Calculated properties

At the r2SCAN+rVV10 and HSE06 level, C14H24FeKN8 (space group I4/m) shows an optical permittivity ε_opt of 2.49, an ε_ion of 1.62, a refr. index of 1.58, an optical anisotropy Δn of 0.004, a sub-bandgap reflectance of 0.050 and an electronic polarizability of 35.5 Å³ per formula unit.

According to HSE06, rhombohedral CdZnTeSe (space group R3m, #160) has an optical permittivity ε_opt of 6.66, a refr. index of 2.58, an optical anisotropy Δn of 0.005, a sub-bandgap reflectance of 0.195 and an electronic polarizability of 17.6 Å³ per formula unit.

According to r2SCAN and r2SCAN+rVV10, rock-salt CsH has an optical permittivity ε_opt of 2.93, an ε_ion of 5.14, a refr. index of 1.71, an optical anisotropy Δn of 0.000, a sub-bandgap reflectance of 0.069 and an electronic polarizability of 5.82 Å³ per formula unit. When it is measured, the refractive index is 1.28 (at 589 nm).

At the r2SCAN and r2SCAN+rVV10 level, zincblende MgTe shows an optical permittivity ε_opt of 4.96, an ε_ion of 2.24, a refr. index of 2.23, an optical anisotropy Δn of 0.000, a sub-bandgap reflectance of 0.145 and an electronic polarizability of 9.08 Å³ per formula unit.